First-principles data

Calculations on [Mg(C2O4)(H2O)4] in water (octahedral, singlet, ligand bound by 2 carboxyl O; ligand, in any protonation state: oxalate) with ωB97M-V/SMD//B3LYP-D4 with 12 explicit outer waters yield a total intrinsic atomic orbital charge on the outer waters of 0.16 e. With DFT (PBEsol), we obtain for AlN (wurtzite), Dy content 16.7% of cation sites (zero pressure, one Al40Dy8N48 SQS) a static permittivity perpendicular to c (at fixed strain) of 9.64 and a static permittivity along c (at fixed strain) of 11.93. Calculations on the etch step (*N)2(*NH)Si(NH2) + HCl(g) → (*N)(*NH)SiCl(NH2) + *NH (HCl breaking the Si-N back bond (to *N)) on Si3N4(0001) (β phase) covered by NH2 at 6.0 per nm² and NH at 6.0 per nm² (surface area of 1.50 nm² per cell) with rev-vdW-DF2//r2SCAN+rVV10 (remark: not checked against measurements) yield a reaction energy (from the separated reactants to the product) of 0.57 eV. With transition-state theory on HSE06-D3(BJ)//r2SCAN+rVV10, we obtain for the reaction [C3H8Si]H* + RuO4 → [C3H8Si]ORuO2(OH)* at a full inhibitor layer of (dimethylamino)trimethylsilane (bound by SiMe3(NMe2) + H* → SiC3H9* + C2H7N; 2.8 per nm²), less one molecule per cell, on amorphous SiO2 with 4.1 OH/nm² (supercell area 1.45 nm², p_gas = 10 Pa) (remark: not checked against measurements; one patch of a glass that a learned potential made; the slab has a lower form; with estimated vibrations) a log10 of the net rate per site in s⁻¹, ignoring competing reactions (150 °C) of -9.1, a log10 of the net rate per site in s⁻¹, ignoring competing reactions (250 °C) of -7.3 and a log10 of the net rate per site in s⁻¹, ignoring competing reactions (350 °C) of -6.1. Calculations on Au on Si's site next to interstitial H in diamond cubic Si (space group Fd-3m) (net spin 1 μB at charge +1 and 2 μB at charge 0) with DFT (r2SCAN) (remark: the spin is unsure; such values missed their lab check) yield a relaxation energy (charge +1, from the geometry of charge 0) of 0.04 eV, a Huang Rhys factor (charge +1, from the geometry of charge 0) of 2.1, an effective phonon energy (charge +1, along the +1/0 configuration coordinate) of 20 meV, a relaxation energy (charge 0, from the geometry of charge +1) of 0.06 eV, a Huang Rhys factor (charge 0, from the geometry of charge +1) of 3.0 and an effective phonon energy (charge 0, along the +1/0 configuration coordinate) of 21 meV. With HSE06 (partly with r2SCAN force constants) + T-matrix and Boltzmann transport, we obtain for interstitial P in 4H-SiC (space group P63mc) (4H polytype, charge +1, no free-carrier scattering, 1e20 defects/cm³, averaged over directions) (remark: the same calculation in r2SCAN missed its lab check on dopants that give free carriers; the defect's scattering is probably a little low; from a small supercell, whose images affect the defect strongly) a reduction of the lattice thermal conductivity at 300 K of 66 % and an added thermal resistivity at 300 K of 4.1 m K/kW. With optB86b-vdW, we obtain for a 3-layer stack of WSe2 in AbA BcB AbA stacking (sites lettered from the bottom, anions in capitals) (remark: not checked against measurements) a valence band maximum relative to the vacuum above of -5.067 eV and a conduction band minimum relative to the vacuum above of -3.870 eV. With rev-vdW-DF2, we obtain for subsurface interstitial O under the Ni/Si-terminated NiSi(111) surface (axes b < a < c, 1.3 O atoms/nm², most stable site 2.15 to 4.3 Å deep) a vibrational frequency of O in the fixed host (lowest of three modes) of 297 cm⁻¹, a vibrational frequency of O in the fixed host (middle of three modes) of 356 cm⁻¹ and a vibrational frequency of O in the fixed host (highest of three modes) of 539 cm⁻¹. Calculations on the reaction O2* → 2 O* on Ru(0001) precovered with 1.9 (Cp) per nm² (1.59 nm² cell) with harmonic transition-state theory on optB88-vdW//rev-vdW-DF2 (remark: the same calculation in rev-vdW-DF2 missed its lab check on clean surfaces' barriers; any barrier to entering the layer is left out; the saddle is mainly another motion than the bond's breaking) yield a log10 of the reaction probability per collision from the gas (300 °C, if the layer doesn't block it) of 0.0. With optB88-vdW//r2SCAN+rVV10, we obtain for the reaction SiMe3(NMe2) → SiMe3* + NMe2* (SiMe3(NMe2) = (dimethylamino)trimethylsilane) on amorphous Ta2O5 with 4.7 OH/nm² (A = 1.27 nm² per cell) (remark: r2SCAN+rVV10 missed its lab check on barriers; one patch of a glass that a learned potential made; the slab has a lower form) an activation barrier (from the adsorbed state) of 0.87 eV and a transition-state energy (relative to the separated reactants) of -0.53 eV. Calculations on an O atom (bonded to 1 In, 1 Ga and 1 Zn at 1.87 to 2.20 Å) in a-InGaZnO4 at a low density of 4.75 g/cm³ (defect-free quenched configuration #7) with LAK on r2SCAN geometries (remark: such values missed their lab check; a learned potential made the glass) yield a quadrupole coupling C_Q of ¹⁷O of -2.75 MHz. With hybrid DFT (HSE06), we obtain for V_O near the interface of SiO2 on Si0.75Ge0.25(001), Si0.75Ge0.25 lattice-matched in plane to Si (2.0 Å into the amorphous SiO2 from interface 1, total charge 0, reaction: Si-Si + H2 → Si-H + H-Si) (remark: one path at one site in one model; may include a change elsewhere in the stack; not checked against measurements) an energy of the transition state relative to the neutral site alone and H2 in the gas of 2.12 eV and an energy of the final state relative to the neutral site alone and H2 in the gas of -0.36 eV. Calculations on the dissociation of adsorbed SiHI into adsorbed SiI and H on Mo(321) with r2SCAN+rVV10//rev-vdW-DF2 (remark: the same calculation in rev-vdW-DF2 missed its lab check) yield an activation barrier from the adsorbed reactant of 0.03 eV. Calculations on gas-phase SiH2Cl2 activation by Ru(CH2CHCHCH2)(CO)2 through oxidative addition to yield RuH(CH2CHCHCH2)(SiHCl2)(CO)2 with ωB97X-D3(BJ) yield a transition-state entropy at 298 K and 1 bar (relative to the separated reactants, singlet path, step 2 of 2) of -182.6 J/(mol K) and a zero-point contribution to the transition-state enthalpy (relative to the separated reactants, singlet path, step 2 of 2) of 0.2 kJ/mol. With ωB97M-V/SMD//B3LYP-D4, we obtain for the second intermediate in the aqueous cleavage of the Sn-O bond of Sn(OH)3-OSn(OH)2CH3 (a cluster model of a tin-oxo resist) by HF with H3O⁺ (3 further explicit waters, etchant at 1 mol/L, its parts already together, a path on which the metal first binds the new group; at this point: with the bond whole and a new group other than water on the metal) a Sn-O Wiberg bond order (bond to the leaving group) of 0.33, an intrinsic atomic orbital charge on the central Sn of 2.00 e, an intrinsic atomic orbital charge on the leaving O of -0.84 e and a Sn-F Wiberg bond order (new bond) of 0.47. With scalar-relativistic CCSD(T), we obtain for an isolated pair of neutral Se and Mo atoms (lowest electronic state found, relative to the separate atoms) (remark: not checked against measurements; less sure, as one determinant describes the pair poorly) an interaction energy (1.2 Å apart) of 71.65 eV. Calculations on an extra Co atom in amorphous HfSiO4 (mean over cells' lowest sites) with r2SCAN+rVV10 on r2SCAN geometries (remark: not checked against measurements; a learned potential made the glass) yield a transition level above valence band (+3/+2) of 0.26 eV, a transition level above valence band (+2/+1) of 2.56 eV and a transition level above valence band (+1/-1) of 3.66 eV. Calculations on a vacancy of O next to a vacancy of Zr in HfZrO4 (space group Pc) (polar orthorhombic phase, Hf and Zr in alternate (001) planes, charge -1, spin 1/2, on the O site with 1 Hf and 2 Zr at a mean 2.11 Å, about C1 symmetry, nucleus: O with 2 Hf at 2.09 Å, 1 O at 2.21 Å and 1 Zr at 2.73 Å, with the most spin) with r2SCAN on HSE06 geometries (remark: this charge is never the stable one) yield a quadrupole coupling eQVzz/h of ¹⁷O of -10.4 MHz and a net spin on the atom (in its Voronoi cell) of 0.656 electrons. Calculations on amorphous indium gallium zinc oxide (In:Ga:Zn = 1:1:2 in atomic ratio) with interstitial hydrogen (independent structural model 3 with 162 atoms) with hybrid DFT (HSE06) (remark: a learned potential made the glass; the activation energy is too high, to judge by measurements) yield a long-range migration barrier from the deepest site (charge +1) of 1.04 eV. With HSE06-D3(BJ)//r2SCAN+rVV10, we obtain for the reaction O-H* + Ru(tmm)(CO)3 → O-Ru(CO)3(tmm·H)* (Ru(tmm)(CO)3 = tricarbonyl(trimethylenemethane)ruthenium) at a full inhibitor layer of ethanol (bound by EtOH + OH* → C2H5O* + H2O; 5.4 per nm²), less one molecule per cell, on amorphous Al2O3 with 7.2 OH/nm² (A = 1.11 nm² per cell) (remark: not checked against measurements; one patch of a glass that a learned potential made; the slab has a lower form) a transition-state energy (relative to the separated reactants) of 2.40 eV, an activation barrier (from the adsorbed state) of 3.15 eV, a shift of the transition-state energy by the inhibitor (inhibited less uninhibited surface, each at its best site) of 1.74 eV and a reaction energy (from the separated reactants to the adsorbed products) of 1.77 eV. Calculations on an O atom (bonded to 3 Ga at 1.79 to 1.90 Å) in amorphous Ga2O3 (defect-free quenched configuration #1) with HSE06 on r2SCAN geometries (remark: such values missed their lab check; a learned potential made the glass) yield a quadrupole coupling C_Q of ¹⁷O of 5.54 MHz. Calculations on gaseous AlH⁺ (doublet, cation of: aluminium monohydride) with ωB97X-D3(BJ) yield a Hirshfeld charge on the Al atom of 1.01 e, a Hirshfeld charge on the H atom of -0.01 e, a Hirshfeld spin population on the Al atom of 0.75 and a Hirshfeld spin population on the H atom of 0.25. With transition-state theory on r2SCAN+rVV10, we obtain for the reaction PCl3 → PCl2* + Cl* (opening one of the surface's Si-Ge bonds) on H/Si0.5Ge0.5(100)-(2×1) (two H per dimer, one on each atom) (supercell area 1.22 nm², p_gas = 10 Pa) (remark: this method missed its lab check on sticking probabilities; a lower path may exist; one random arrangement of the alloy; with estimated vibrations) a log10 of the prefactor of the reaction from the adsorbed state in s⁻¹ (250 °C) of 11.7 and a log10 of the rate constant of the reaction from the adsorbed state in s⁻¹ (250 °C) of -0.9. With RPBE, we obtain for H at the Σ5 (001) twist grain boundary in fcc Cu (one solute atom per 0.64 nm²) (remark: the same calculation in r2SCAN missed its lab check) a segregation energy from an interstitial site in bulk Cu (negative if bound) (most stable site) of -0.10 eV. Calculations on gas-phase fragmentation of the MoH2F2⁻ anion to MoHF2⁻ and atomic hydrogen with ωB97M-V//ωB97X-D3(BJ) (remark: not checked against measurements; a ground state's spin is unsure) yield a dissociation energy at 0 K of 2.67 eV. Calculations on the reaction [CH2O]* + Mo(cht)(CO)3 → [CH2O]Mo(cht)(CO)2* + CO (Mo(cht)(CO)3 = tricarbonyl(cycloheptatriene)molybdenum) at a full inhibitor layer of trimethoxy(propyl)silane (bound by Si(nPr)(OMe)3 → SiC5H13O2* + CH2O* + ½ H2; 2.0 per nm²) on clean W(110) (A = 1.48 nm² per cell) with r2SCAN+rVV10 (remark: not checked against measurements; from a constrained structure, not a true saddle; the constraint may raise the top) yield a transition-state energy (relative to the separated reactants) of 1.58 eV and an activation barrier (from the adsorbed state) of 2.46 eV. Calculations on Cl at an interstitial site in FeSi-type ruthenium monosilicide (space group P213) with r2SCAN with HSE06 band edges (remark: a lower state may be missing; this method missed its lab check) yield a highest stable charge of 1 e and a lowest stable charge of 0.00 e. Calculations on an additional lithium atom in an amorphous SiOCN matrix containing 11% hydrogen (Fermi level at the middle of the band gap) with PBEsol on r2SCAN geometries (remark: not checked against measurements; the glass is a bond-switching model) yield a most stable charge state of 1 e. Calculations on an ordered monolayer of the thiol C12H10S (R-SH → RS* + ½ H2, R = biphenyl-4-yl) on clean Pt(111) (grafting density 5 molecules/nm², 2 per simulation cell) with rev-vdW-DF2 (remark: this kind of calculation missed its lab check; such tilts were far too large) yield a mean tilt of the tails from the surface normal of 16.5 degrees. Calculations on gaseous AlMe(NMe2)2 (name: bis(dimethylamido)(methyl)aluminium) with binary-encounter-Bethe (BEB) theory on Hartree-Fock orbitals with an ωB97M-V threshold (remark: not checked against measurements) yield a peak total electron-impact ionization cross section of 21.4 Å² and an electron energy at the peak of the ionization cross section of 74 eV. With DFT (r2SCAN), we obtain for a Ga atom (bonded to 4 O; to 5 O without the defect; 2.20 Å from the defect) at an O vacancy holding one H (charge -1; as H on metal; the missing O was bonded to 3 Ga and 1 Zn; nearest metals Ga at 2.0 Å, Ga at 2.2 Å, Ga at 2.4 Å, Zn at 2.4 Å and Ga at 3.0 Å) in amorphous oxide with a metal composition of In:Ga:Zn = 1:3:2 (remark: such values missed their lab check; a learned potential made the glass; it may ionize in a larger cell; metals trap two of the electrons, and in HSE06 such forms are almost never as stable as charge +1; includes a lasting rearrangement of the glass) a quadrupole coupling C_Q of ⁷¹Ga of 15.2 MHz and a field-gradient asymmetry η of 0.38. With PBE0-D3(BJ)//ωB97X-D3(BJ), we obtain for gaseous RuF2(OH) (name: difluoro(hydroxo)ruthenium) (remark: not checked against measurements; a ground state's spin is unsure) an adiabatic electron affinity of 2.23 eV.